First-principles data

Ba$_3$Ta$_2$O$_8$ (R$\bar{3}$m, No. 166) was studied in HSE06 hybrid DFT, where its a-axis lattice constant equals 6.117 Å, its unit cell dimension c equals 21.19 Å, its theoretical density equals 6.541 g/cm3 and its mean nearest-neighbor separation equals 2.025 Å.
Within MVS, PtNi$_3$O$_6$ (R3, No. 146) (+2% biaxial strain in the (0001) plane) is found to have a largest local spin magnetic moment μ$_{spin}$ of 1.610 μ_B.
RbLiBr2 (Immm) (-0.75% uniaxial strain along [100]) was studied in r2SCAN meta-GGA (remark: without LO-TO splitting), where its highest-frequency Γ mode without LO–TO splitting equals 373 1/cm.
FeHCl6 (C2/m) (at 2 GPa) was studied in HSE06 hybrid DFT, where its magnetic moment per atom equals 0.00 μB per atom.
Within WC, NbRuNiAl (F-43m) is found to have a mean density of states in a window of roughly ±0.2 eV centred on E$_F$ of 0.991 states/eV per atom and an average electron speed at the Fermi level of 2.836 10⁵ m/s.
Within r2SCAN meta-GGA, ZnHgO$_2$ (C2/c, No. 15) (-4.5% biaxial strain in the (001) plane) is found to have a V/N of 12.8 Å3/atom.
Within DFT (PBEsol), Al$_4$AsSb$_3$ (Pmm2, No. 25) is found to have a lowest optical-branch frequency at the BZ center (negative for an imaginary mode) of 58.24 1/cm.
ordered Al₀.₅In₀.₅GaO₃ (Cm, no. 8) was studied in SevenNet-l3i5+D3(BJ) (machine-learned potential), where its bulk modulus B$_0$ equals 65 GPa.
Within r2SCAN meta-GGA, Cs5HBr2F2 (C2/m) is found to have a V/N of 35.9 Å3/atom.
ZrVNiSi$_3$ (Amm2, No. 38) was studied in MACE-MPA-0 (machine-learned potential), where its V/N equals 14.4 Å3/atom.
Y$_2$Se$_3$ (Fddd, No. 70) was studied in PET-OMAD-S (machine-learned potential), where its V/N equals 27.8 Å3/atom.
RbMgH$_2$F (P4/mmm, No. 123) (+1.5% uniaxial strain along [110]) was studied in DFT-LDA, where its V/N equals 12.9 Å3/atom.
Within HISS, Ta$_2$Si (I4/mcm, No. 140) (+2.4% uniaxial strain along [100], other dimensions held) (remark: without LO-TO splitting) is found to have a highest-frequency Γ mode without LO–TO splitting of 446 1/cm.
Within r2SCAN meta-GGA, CaMo$_2$O$_4$ (I4$_1$/amd, No. 141) (+1.2% uniaxial strain along [100]) is found to have a theoretical energy band gap of 0.92 eV.
rhombohedral perovskite KNbO$_3$ was studied in r²SCANh, where its theoretical energy band gap equals 3.53 eV.
BaIrCuZn (R3m) was studied in r2SCAN meta-GGA, where its mean density of states in a window of roughly ±0.2 eV centred on E$_F$ equals 0.470 states/eV per atom, its average electron speed at the Fermi level equals 4.756 10⁵ m/s, its shear modulus (VRH average) equals 24.96 GPa, its VRH Young's modulus equals 66.90 GPa, its C$_{11}$ equals 150.3 GPa and its C$_{12}$ equals 75.65 GPa.
CoAlSi (P2$_1$/m, No. 11) (at 6 GPa) was studied in MS-B86bl, where its mean density of states in a window of roughly ±0.2 eV centred on E$_F$ equals 0.457 states/eV per atom.
In4AsSb3 (R3m) (on the lattice of In4PSb3) was studied in DFT (PBEsol) (remark: without LO-TO splitting), where its highest-frequency Γ mode without LO–TO splitting equals 209 1/cm.
Within HSE06 hybrid DFT, Ta$_4$CuAg$_2$ (Cmmm, No. 65) (remark: without LO-TO splitting) is found to have a highest-frequency Γ mode without LO–TO splitting of 307 1/cm.
ZnReO3 (R-3) was studied in HSE06 hybrid DFT (remark: without LO-TO splitting), where its highest-frequency Γ mode without LO–TO splitting equals 798 1/cm.
Within r2SCAN meta-GGA, V$_2$MoO$_8$ (Cm, No. 8) is found to have an a-axis lattice constant of 18.86 Å, a lattice parameter b of 3.633 Å, a theoretical density of 3.708 g/cm3, a mean nearest-neighbor separation of 1.717 Å, a lattice angle β of the conventional cell of 90.01 ° and an average distance from V to its 5 nearest neighbors of 1.826 Å.
AgHg2AlSe4 (I-42m) was studied in SOGGA, where its V/N equals 26.1 Å3/atom.
Nb$_6$C$_2$ON$_3$ (Cm, No. 8) (+1.2% biaxial strain in the (001) plane) was studied in r2SCAN meta-GGA (remark: without LO-TO splitting), where its highest-frequency Γ mode without LO–TO splitting equals 700 1/cm.
CdTl$_4$P$_4$S (R3m, No. 160) (at 0.5 GPa) was studied in SevenNet-l3i5 (machine-learned potential), where its V/N equals 28.0 Å3/atom.